{"formula": "adsorbate-free Ir (111) facet", "case": "surface Ir atom (bonded to 9 Ir, and to N of the adsorbate; 0.1 Å above the adsorbate-free surface's top heavy atom; one of 3 alike) beside the adsorbed product of the step Ta(NMe2)5 → Ta(NMe2)4* + NMe2*, coverage 0.98 per nm²", "xc": "r²SCAN ΔSCF on r²SCAN+rVV10 geometries", "remark": "its lab check passed, but had no case like this; the product may have lower forms", "Ir 4f7/2 binding energy (referenced to the Fermi level, calibrated to one measured line) [eV]": 60.70, "Ir 4f7/2 chemical shift referenced to the substrate's own Ir 4f7/2 line [eV]": -0.11, "initial-state contribution to the substrate-referenced iridium 4f7/2 binding-energy shift [eV]": -0.21, "final-state relaxation term in BE(Ir 4f7/2) − BE(substrate Ir 4f7/2) [eV]": 0.10}